DFT results

We ran scalar-relativistic PBE0 on a single gas-phase pair of neutral Mn and I atoms (spin treatment: unrestricted, state: lowest found) (remark: unlike r2SCAN's) and found that its twice the total spin projection (2S_z) at 1 Å is 0.00.

We ran B2GP-PLYP-D3(BJ)//ωB97X-D3(BJ) on the reaction Ge(NH2)(g) + e⁻ → Ge(g) + NH2⁺(g) + 2e⁻ (remark: not checked against measurements; an atom's spin-orbit lowering may be too small) and found that its thermochemical threshold at 0 K is 14.72 eV.

We ran r2SCAN+rVV10 on rescaled rev-vdW-DF2 geometries on W_Si in tetragonal MoSi2(110) (Mo/Si termination, site depth 4.5 Å) (remark: the same calculation in rev-vdW-DF2 missed its lab check on pure metals) and found that its substitution energy of W for Si relative to bulk W and bulk Si is 3.50 eV.

We ran r2SCAN-D4//PBE0-D3(BJ) on the gas-phase reaction MgCp2(NH2Me) → MgCp2 + MeNH2 (remark: not checked against measurements) and found that its bond strength as the dissociation enthalpy at T = 298 K is 47.5 kJ mol⁻¹.